DFT results

| Formula | Symmetry | Case | Functional | Remark | Result |
|---|---|---|---|---|---|
| ordered Cd0.8Zn0.2S | I-4 | substitutional Br impurity at the S site (next to 4 Cd), 1-in-15 replacement | GGA-PBEsol | - | substitution energy E_sub 0.80 eV |
| Zn2Ge2P3As | C2 | - | PBEsol+D3(BJ) | - | CBM effective mass 0.23 m_0 |
| CoPdAu2In | P3m1 | substitutional Hg impurity at the In site, 1-in-6 replacement | r²SCAN | - | lattice parameter a 4.312 Å; cell length c 5.672 Å; doped-site bond distance d_avg, averaged over the 11 nearest neighbours 2.978 Å; volumetric strain based on volume per atom 0.178 % |
| Pb2Cd2SnSe5 | C2/m | neutral interstitial H, 30-site supercell, all Δμ = 0 relative to the elemental phases | GGA-PBEsol | - | ΔEf 1.26 eV |
| Ca2Pd3Si | R-3m | - | r²SCAN | - | lattice parameter a 5.602 Å; cell length c 12.04 Å |
| Fe2AlB2 MAB phase | - | substitutional Ni impurity at the Fe site, 1-in-10 replacement | optB88-vdW | - | density of electronic states g(E) within roughly 0.4 eV on either side of the Fermi level 0.478 states/eV per atom; near-EF spin polarization -1.71 %; net magnetic moment of the simulation cell (spin only) 9.721 Bohr magnetons; highest spin moment of any atom 1.234 Bohr magnetons |
| Ru2BiO6 | P-31m | neutral vacancy on the O sublattice, 27-site supercell, all Δμ = 0 relative to the elemental phases | AM05 | doubtful: it includes the strain energy of another functional's geometry | ΔEf 3.30 eV |
| MgMnPd14 | P4/mmm | neutral vacancy on the Pd sublattice (site 4 of 5), 32-atom supercell | GGA-PBEsol | doubtful | net magnetic moment of the simulation cell (spin only) 10.27 Bohr magnetons |
| Ga8Al2N4As3P3 | Pm | - | r²SCAN | - | E_form -0.33 eV per atom |
| Zr4NiCu | P4/mcc | (101) surface, 6.0 Å film | r²SCAN | - | surface energy γ 1.80 J m⁻² |
| YbAuIn2 | Cmcm | (001) surface, 3.8 Å slab | r²SCAN | doubtful | density of electronic states g(E) within roughly 0.2 eV on either side of the Fermi level 0.967 states/eV per atom |
| CoCuSn4 | R-3m | - | GGA-PBEsol | - | density of electronic states g(E) within roughly 0.2 eV on either side of the Fermi level 0.423 states/eV per atom; VRH shear modulus G 32.84 GPa; Young's modulus (Voigt–Reuss–Hill average) 87.73 GPa; elastic modulus C11 132.4 GPa; elastic modulus C12 68.11 GPa; elastic modulus C13 70.36 GPa |
| Zr2V3Pt | P63/mmc | neutral vacancy on the vanadium sublattice, 36-site supercell, all Δμ = 0 relative to the elemental phases | r²SCAN | - | ΔEf 2.76 eV |
| HfAgGe2 | P4/nmm | Sn substituting for Ge (next to 4 Ge and 4 Hf), 1 in 16 | r²SCAN | - | lattice parameter a 3.863 Å; cell length c 9.620 Å; doped-site bond distance d_avg, averaged over the 8 nearest neighbours 2.880 Å; volumetric strain based on volume per atom 1.170 % |
| CrPd9Au2 | P4/mmm | In substituting for Au, 1 in 4 | r²SCAN | not the ground state; doubtful | substitution energy E_sub -1.65 eV |
| Mg5CdS6 | C2/m | (010) surface, 5.5 Å slab | HSE | - | calculated minimum vertical band gap 1.229 eV |
| Zr4BTe4 | C2/m | (010) surface, 5.6 Å slab | r²SCAN | - | calculated band gap Eg 0.00 eV |
| Pb5SnSe6 | P-3m1 | neutral vacancy on the Pb sublattice (site 2 of 3), 36-atom supercell | r²SCAN | - | average outward displacement of the defect's nearest neighbors 0.088 Å; maximum displacement of a host atom from its unrelaxed position 0.176 Å |
| MgAg6Al | P4/mmm | neutral Mg on the Al site, 32-site supercell, all Δμ = 0 relative to the elemental phases | r²SCAN | - | ΔEf -0.37 eV |
| SrMgZnCuSi2 | C2/m | - | HSE | - | calculated band gap Eg 0.00 eV |
| Ag2Cu5 | R-3m | (11-20) surface, 4.0 Å film | r²SCAN+D3(BJ)-ATM | - | surface energy γ 1.61 J m⁻² |
| HfZrN2O | I4mm | (100) surface, 4.0 Å film | DFT-LDA | - | ionisation energy 5.14 eV |
| Rb2ZnAsH | P21/m | (010) surface, 8.4 Å slab | PET-OMat-S (machine-learned potential) | - | surface energy γ 0.34 J m⁻² |
| Hf2Ti4In2C | I4/mmm | - | PET-OMAD-S (machine-learned potential) | doubtful: it relaxed to a cell whose proportions differ from the given one's by over 8% | VRH shear modulus G 51.65 GPa; Young's modulus (Voigt–Reuss–Hill average) 135.4 GPa; elastic modulus C11 209.2 GPa; elastic modulus C12 56.14 GPa; elastic modulus C13 94.46 GPa; elastic modulus C33 167.3 GPa |